Computed values

Compound	System	Theory	Remark	Result
beta-Ga2O3	migration of the copper interstitial, path: the lowest for long-range travel along one line, charge +2	PBEsol	a rival form or path lies close; the supercell may bias an open shell's anisotropy; not checked against measurements	lowest principal value of the migration dipole tensor, P_saddle − ⟨P_ground⟩ with the ground state averaged over its orientations (positive when it dilates the lattice) -10.5 eV; intermediate principal value of the saddle-point elastic dipole tensor relative to the orientation-averaged ground state (positive = expansive) 2.5 eV; largest eigenvalue of ΔP_ij = P_ij(saddle) − ⟨P_ij(ground state)⟩ averaged over orientations (positive for lattice expansion) 2.9 eV
reaction Ta((CH3)3CNH)(NH2)* → Ta((CH3)3CN)(NH2)* + H* on N-terminated ε-TaN(10-11)	-	optB88-vdW//rev-vdW-DF2	the same calculation in rev-vdW-DF2 missed its lab check; the barrier may be too low, as DFT didn't follow the whole path	energy barrier for the surface reaction from the adsorbed initial state 0.64 eV